{"compound": "Al,Ta-codoped polar orthorhombic HfO2 (Pca2₁) with 3.12% Al and 3.12% Ta on the cation sites", "system": "stress-free, Hf30AlTaO64 SQS supercell, one configuration", "method": "DFT (r2SCAN)", "remark": "not checked against measurements", "isotropic aggregate bulk modulus, (KV + KR)/2 [GPa]": 209, "polycrystalline shear modulus in the Hill approximation [GPa]": 113}
{"compound": "polar orthorhombic (Pca21) ZrO2 with Nd on 6.25% of the cation sites and compensating vacancies on 1.56% of the O sites", "system": "stress-free, Zr30Nd2O63 SQS supercell, one configuration", "method": "hybrid DFT (HSE06)", "remark": "not checked against measurements", "isotropic aggregate bulk modulus, (KV + KR)/2 [GPa]": 195, "polycrystalline shear modulus in the Hill approximation [GPa]": 97}
{"compound": "layer-ordered yttrium-substituted ZrO2 in the polar oIII phase (Pca2_1, 12.5 cat.% dopant filling consecutive cation planes in turn normal to a, compensated by V_O on 3.12% of the O sublattice)", "system": "no external stress, supercell composition Zr28Y4O62", "method": "DFT (r2SCAN)", "remark": "not checked against measurements; the polar phase is strongly distorted", "isotropic aggregate bulk modulus, (KV + KR)/2 [GPa]": 195, "polycrystalline shear modulus in the Hill approximation [GPa]": 85}
{"compound": "N-doped Pca2₁ Hf0.5Zr0.5O2 with N substituting on 9.38% of the anion sublattice and compensating O vacancies on 4.69% of O sites", "system": "stress-free, Hf16Zr16O55N6 SQS supercell, one configuration", "method": "DFT-PBEsol", "remark": "not checked against measurements; a more distorted form of the stress-free polar phase is lower", "isotropic aggregate bulk modulus, (KV + KR)/2 [GPa]": 217, "polycrystalline shear modulus in the Hill approximation [GPa]": 91}
{"compound": "Ge-doped polar orthorhombic (Pca2_1) ZrO2 with Ge on 6.25% of cation sites, the dopants filling adjacent cation planes normal to the polar phase's c axis in turn", "system": "no external stress, supercell composition Zr30Ge2O64", "method": "DFT (LDA)", "remark": "not checked against measurements; uncertain, as one strain is very soft", "isotropic aggregate bulk modulus, (KV + KR)/2 [GPa]": 211, "polycrystalline shear modulus in the Hill approximation [GPa]": 97}
{"compound": "Si-doped Pca21 HfO2, 6.25% of cation sites, with (010)-layered dopants occupying adjacent cation planes in sequence", "system": "no external stress, supercell composition Hf30Si2O64", "method": "DFT (LDA)", "remark": "not checked against measurements; uncertain, as one strain is very soft", "isotropic aggregate bulk modulus, (KV + KR)/2 [GPa]": 223, "polycrystalline shear modulus in the Hill approximation [GPa]": 100}
{"compound": "Sn-alloyed polar Pca2₁ HfO2 with Sn on 18.8% of cation sites", "system": "stress-free, Hf26Sn6O64 SQS supercell, one configuration", "method": "hybrid DFT (HSE06)", "remark": "not checked against measurements; uncertain, as one strain is very soft", "isotropic aggregate bulk modulus, (KV + KR)/2 [GPa]": 94, "polycrystalline shear modulus in the Hill approximation [GPa]": 84}
{"compound": "ZrO2 (polar orthorhombic, No. 29) doped with Ta on 12.5% of cation sites and N on 6.25% of anion sites", "system": "stress-free, Zr28Ta4O60N4 SQS supercell, one configuration", "method": "DFT-PBEsol", "remark": "not checked against measurements", "isotropic aggregate bulk modulus, (KV + KR)/2 [GPa]": 214, "polycrystalline shear modulus in the Hill approximation [GPa]": 106}
{"compound": "tetragonal (P42/nmc) ZrO2 with N on 3.12% of the anion sites and compensating vacancies on 1.56% of the O sites", "system": "stress-free, Zr32O61N2 cell", "method": "r2SCAN+rVV10", "remark": "not checked against measurements", "isotropic aggregate bulk modulus, (KV + KR)/2 [GPa]": 193, "polycrystalline shear modulus in the Hill approximation [GPa]": 74}
{"compound": "Ge,Ti-codoped polar orthorhombic Hf0.5Zr0.5O2 (Pca2₁) with 3.12% Ge and 3.12% Ti on the cation sites", "system": "stress-free, Hf15Zr15GeTiO64 SQS supercell, one configuration", "method": "r2SCAN+rVV10", "remark": "not checked against measurements", "isotropic aggregate bulk modulus, (KV + KR)/2 [GPa]": 193, "polycrystalline shear modulus in the Hill approximation [GPa]": 105}
{"compound": "t-HfO2 (space group P42/nmc) co-doped with 6.25% Gd and 6.25% Sc on cation sites plus 3.12% compensating V_O per O site", "system": "stress-free, Hf28Gd2Sc2O62 SQS supercell, one configuration", "method": "r2SCAN+rVV10", "remark": "not checked against measurements; the tetragonal cell is distorted, and is tetragonal only on average", "isotropic aggregate bulk modulus, (KV + KR)/2 [GPa]": 219, "polycrystalline shear modulus in the Hill approximation [GPa]": 87}
{"compound": "In-doped tetragonal (P42/nmc) HfO2 with In on 18.8% of cation sites and compensating vacancies on 4.69% of O sites", "system": "stress-free, Hf26In6O61 SQS supercell, one configuration", "method": "r2SCAN+rVV10", "remark": "not checked against measurements; the tetragonal cell is distorted, and is tetragonal only on average", "isotropic aggregate bulk modulus, (KV + KR)/2 [GPa]": 225, "polycrystalline shear modulus in the Hill approximation [GPa]": 89}